Computed values

YSc2N3 in P21/m, neutral Y vacancy, 24-atom cell
functional: TM
theoretical largest energy gap near the Fermi level: 0.688 eV
theoretical HOMO-LUMO energy gap ΔEHL: 0.000 eV

Y3CuSiSe7 in P63, neutral Y vacancy, 24 atoms per supercell
functional: EV93
remark: doubtful: the moment doesn't fit the electron count, so bands are partly filled on this k-mesh
net μ_spin per cell: 0.749 μB
largest local magnetic moment (spin contribution): 0.223 μB